{"compound": "RaCa2(CO3)2F2", "space_group": "Cmcm", "method": "r2SCAN meta-GGA", "energy offset between the first and second valence bands [eV]": 0.03}
{"compound": "Li2GaH5", "space_group": "I41/amd", "method": "r2SCAN meta-GGA", "energy offset between the first and second valence bands [eV]": 0.39}
{"compound": "Mg3WO6", "space_group": "Pa-3", "method": "r2SCAN meta-GGA", "energy offset between the first and second valence bands [eV]": 0.00}
{"compound": "Na2LiGaBr4", "space_group": "Imma", "method": "r2SCAN+rVV10", "energy offset between the first and second valence bands [eV]": 0.00}
{"compound": "Ba2ZnB6O12", "space_group": "P-1", "method": "r2SCAN meta-GGA", "energy offset between the first and second valence bands [eV]": 0.14}
{"compound": "Cs3Cd2GeBr9", "space_group": "P-3m1", "method": "r2SCAN+rVV10", "energy offset between the first and second valence bands [eV]": 1.15}
{"compound": "Cs2AgRhBr6", "space_group": "Fm-3m", "method": "r2SCAN+rVV10", "energy offset between the first and second valence bands [eV]": 0.00}
{"compound": "BaLaBi2Se6", "space_group": "P21/c", "method": "r2SCAN+rVV10", "energy offset between the first and second valence bands [eV]": 0.00}
{"compound": "Ag2BeGeO4", "space_group": "I-4", "method": "r2SCAN meta-GGA", "energy offset between the first and second valence bands [eV]": 0.08}
{"compound": "YOBr", "space_group": "P4/nmm", "method": "r2SCAN+rVV10", "energy offset between the first and second valence bands [eV]": 0.06}
{"compound": "KAu(IO3)4", "space_group": "P1", "method": "r2SCAN meta-GGA", "energy offset between the first and second valence bands [eV]": 0.01}
{"compound": "BiScS3", "space_group": "R3c", "method": "r2SCAN meta-GGA", "energy offset between the first and second valence bands [eV]": 0.22}
{"compound": "Tl2CdSnTe4", "space_group": "I-42m", "method": "r2SCAN+rVV10", "energy offset between the first and second valence bands [eV]": 0.54}
{"compound": "Rb3PrNd2S6", "space_group": "C2/m", "method": "r2SCAN+rVV10", "energy offset between the first and second valence bands [eV]": 0.00}
{"compound": "Sr2NI", "space_group": "R-3m", "method": "r2SCAN+rVV10", "energy offset between the first and second valence bands [eV]": 0.00}
{"compound": "RbTlCdBr4", "space_group": "P21/m", "method": "r2SCAN+rVV10", "energy offset between the first and second valence bands [eV]": 0.00}
{"compound": "KSnBr3", "space_group": "Cmcm", "method": "r2SCAN+rVV10", "energy offset between the first and second valence bands [eV]": 0.65}
{"compound": "PbC4N6", "space_group": "Pnma", "method": "r2SCAN meta-GGA", "energy offset between the first and second valence bands [eV]": 0.00}
{"compound": "Lu3Y13O24", "space_group": "P1", "method": "r2SCAN meta-GGA", "energy offset between the first and second valence bands [eV]": 0.00}
{"compound": "K2Y2ZrS6", "space_group": "C2/m", "method": "r2SCAN+rVV10", "energy offset between the first and second valence bands [eV]": 0.00}
{"compound": "Bi3NbO7", "space_group": "C2221", "method": "r2SCAN meta-GGA", "energy offset between the first and second valence bands [eV]": 0.00}
{"compound": "Sr3WN4", "space_group": "Pmn21", "method": "r2SCAN meta-GGA", "energy offset between the first and second valence bands [eV]": 0.06}
{"compound": "C18H20N4O8", "space_group": "P-1", "method": "r2SCAN+rVV10", "energy offset between the first and second valence bands [eV]": 0.16}
{"compound": "Cs2RbYCl6", "space_group": "Pmmn", "method": "r2SCAN+rVV10", "energy offset between the first and second valence bands [eV]": 0.00}
{"compound": "SrCaMgSbAs", "space_group": "Cmc21", "method": "r2SCAN+rVV10", "energy offset between the first and second valence bands [eV]": 0.04}
{"compound": "Ba5Ta2O10", "space_group": "Cmc21", "method": "r2SCAN meta-GGA", "energy offset between the first and second valence bands [eV]": 0.00}
{"compound": "Mg2SnS4", "space_group": "P4122", "method": "r2SCAN meta-GGA", "energy offset between the first and second valence bands [eV]": 0.00}
{"compound": "K2NaPaBr8", "space_group": "P2/m", "method": "r2SCAN+rVV10", "energy offset between the first and second valence bands [eV]": 0.15}
{"compound": "ordered Ba0.5Ca0.5ScF5", "space_group": "I4/mmm", "method": "r2SCAN meta-GGA", "energy offset between the first and second valence bands [eV]": 0.00}
{"compound": "NaTlSr2Cl6", "space_group": "R3", "method": "r2SCAN+rVV10", "energy offset between the first and second valence bands [eV]": 0.87}
{"compound": "RbTlIBr", "space_group": "P4/mmm", "method": "r2SCAN+rVV10", "energy offset between the first and second valence bands [eV]": 1.08}
{"compound": "C7H8CuIN2O", "space_group": "P-1", "method": "r2SCAN+rVV10", "energy offset between the first and second valence bands [eV]": 0.00}